Calculated properties

BEEF-vdW on rescaled rev-vdW-DF2 geometries gives Cl diffusing outward at the Si-terminated (112) surface of WSi₂ (tetragonal) (1.2 Cl atoms/nm², from its most stable site 2.15 to 4.3 Å deep to that on the surface) (remark: not checked against measurements; metastable, as a structure with a displaced host atom lies lower; the saddle leads to a state with a displaced host atom; not the effective barrier, as the route passes a lower minimum that would trap the atom) an E_TS − E_IS without zero-point energy of 0.19 eV.
RPBE on rescaled rev-vdW-DF2 geometries predicts that near-surface diffusion of atomic N into the Ir(111) slab (1.7 N atoms/nm², from its most stable site up to 2.15 Å deep to that 2.15 to 4.3 Å deep) (remark: not checked against measurements; not the effective barrier, as the route passes a lower minimum that would trap the atom) has an E_TS − E_IS without zero-point energy of 3.33 eV.